First-principles data

At the r2SCAN meta-GGA level, B2 Cs1 Pt2 (C2/m) shows a spectral reflectance R(λ) at 450 nm of 25 %, a spectral reflectance R(λ) at 550 nm of 20 %, a spectral reflectance R(λ) at 633 nm of 17 % and a spectral reflectance R(λ) at 650 nm of 17 %. At the HSE06 hybrid DFT level, C24H34O2S2 (P-1) shows a calculated smallest valence-to-conduction band separation at the same k-point of 3.85 eV and a calculated E_gap with SO coupling of 3.79 eV. At the r2SCAN meta-GGA level, F6 Sc1 Tl1 Zn1 (Imma) shows a mean Bader atomic volume of thallium of 34.4 Å³, a mean Bader atomic volume of zinc of 8.4 Å³, a mean Bader atomic volume of scandium of 8.1 Å³ and a mean Bader atomic volume of fluorine of 15.4 Å³. According to r2SCAN meta-GGA, As1 Ni4 Sb3 (P-6m2) has a plasma energy ħω_p of 5.75 eV, a √⟨v_F²⟩ of 6.71 ×10⁵ m/s, a product of resistivity and mean free path of 10.9 ×10⁻¹⁶ Ω m², a minimum plasma energy ħω_p of 4.71 eV, a max. plasma freq. of 6.20 eV and a resistivity–mean free path product along the best axis of 9.47 ×10⁻¹⁶ Ω m². At the r2SCAN shifted to the HSE06 gap level, Cm2ReO5 (I4/m) shows a n∞ of 2.44, a high-frequency dielectric constant ε∞ of 5.96, a n at 589 nm of 2.69, a double refraction at long wavelengths of 0.138, an optical birefringence at 589 nm of 0.080 and an E_onset (direct absorption, α = 1/μm) of 2.15 eV. At the r2SCAN meta-GGA level, TmPdGa2 (Cmcm) shows an unscreened free-electron (Drude) plasma energy of 4.59 eV, a minimum unscreened plasma energy over polarizations of 4.48 eV, a lowest plasmon energy of 14.30 eV, a LSPR quality factor −ε′/ε″ (λ = 633 nm) of 0.13, a solar absorptance αs (opaque) of 43 % and a visible light transmittance of a 10 nm film of 26 %. At the r2SCAN+rVV10 level, Ga2 Se2 Te2 Zn1 (C2) shows a principal EFG component Vzz at the Zn site of -0.85 ×10²¹ V/m², an EFG asymmetry parameter η at the Zn site of 0.39, an absolute value of eQV_zz/h at the zinc nucleus of 2.51 MHz, a highest-frequency Zn NQR line of 0.734 MHz, a principal EFG component Vzz at the Te site of -29.3 ×10²¹ V/m² and an EFG asymmetry parameter η at the Te site of 0.58. According to r2SCAN meta-GGA, Ba2 Ga1 In1 O5 (Imma) has a Pugh ratio (K/G) of 2.06, a longitudinal wave speed cL of 5.37 km s⁻¹, a transverse speed of sound of 2.92 km s⁻¹, an average speed of sound of 3.25 km s⁻¹, a Debye temperature TD of 387 K and a minimum lattice thermal conductivity of 0.99 W/(m K).